α-cristobalite SiO2(101) with 4.9 single silanols per nm², Hf atom (in Cl2H2HfN; bonded to N and 2 Cl, and to 2 O of the surface) of the adsorbed product of the step O-HfCl3* + NH3 → O-HfCl2(NH2)* + HCl (earlier: HfCl4 binds at O-H and loses Cl as HCl), coverage 0.61 per nm²
functional: r2SCAN+rVV10
remark: the product may have lower forms
bond length Hf-N: 2.05 Å
shortest bond length Hf-Cl: 2.33 Å
longest bond length Hf-Cl: 2.39 Å
shortest bond length Hf-O (to the surface): 1.93 Å
longest bond length Hf-O (to the surface): 2.37 Å
height above the adsorbate-free surface's top heavy atom: 1.3 Å